Compound, Space group, System, Theory, Remark, Electron effective mass [m₀]
Sc3Al2N5, C2/m, -, LDA, -, 0.32
monoclinic ScGa4Al3N8, "Pm, no. 6", "-3% uniaxial strain along [100], other dimensions held", PBEsol, -, 0.26
rhombohedral InGaO3, "R-3, no. 148", +1.6% biaxial strain in the (0001) plane, PW91, -, 0.15
cubic Y3SiN4Br, "P-43m, no. 215", +3% shear strain between [110] and [001], PBE, doubtful, 1.19